First-principles data

Crystal, Space group, System, Functional, Remark, Result
Mo₂Co₂Ni, I4/mmm, ε_biax = +0.75% in the (110) plane, PBEsol, -, volume 12.4 Å³ per atom
Sc3HfCu8, R3m, -, BLYP, -, density of states within about 0.4 eV of the Fermi level 0.881 states/eV per atom
LiGaF₄, P4̄3m, -, PBE, doubtful, hole mass (harmonic mean over directions) 2.716 m_e
Ge₂Sn₃Si₃, R3m, external pressure of 2 GPa, PBE, -, density of states at the Fermi level 0.033 states/eV per atom
TiMo, Cmmm, +2% uniaxial strain along [001], EAM (force field), doubtful: it relaxed to a cell whose proportions differ from the given one's by over 8%; without LO-TO splitting, highest zone-center phonon frequency 277 cm⁻¹
InGa₃Al₂N₆, R3, -, HSE06@PBE, -, calculated band gap 3.23 eV
BaCaTi₂O₆, P4mm, -, PBE, doubtful, mean electron effective mass 0.70 electron masses
B₃Al₂Sb₅, I4̄m2, -, r2SCAN0, -, calculated band gap 1.43 eV
Ru₄AlGaO₈, F4̄3m, -, PBEsol, -, net magnetic moment 0.15 μB per atom
HfZrO₄, P2₁/m, ε_biax = -0.8% in the (001) plane, PBEsol, -, mean electron effective mass 0.80 electron masses
Ge3SiC2, P3m1, -, LDA, -, density of states within about 0.2 eV of the Fermi level 0.300 states/eV per atom
cubic CsPbF₃, Pm3̄m, "under uniaxial strain of +1% in the [111] direction, other dimensions fixed", HSE06@PBE, -, calculated smallest direct gap 3.358 eV
KAuMnS2, I-4m2, -, PET-OMat-S (machine-learned potential), not the ground state, formation energy -0.57 eV per atom
Zn₃GeO₄, R3m, -, rev-vdW-DF2, -, density 5.494 g/cm³; mean distance to the nearest neighbour 1.994 Å; lattice constant a 3.369 Å; lattice constant c 30.70 Å; mean distance from the Zn site to its 4 nearest neighbours 2.064 Å
WSe₃, Pm3̄m, -, PBEsol, -, density 5.983 g/cm³; mean distance to the nearest neighbour 2.444 Å; lattice constant a 4.888 Å; mean distance from the Se site to its 2 nearest neighbours 2.444 Å
MgZnO₂, Pmn2₁, +3% [010] uniaxial strain, PBE+D3(BJ), -, volume 12.6 Å³ per atom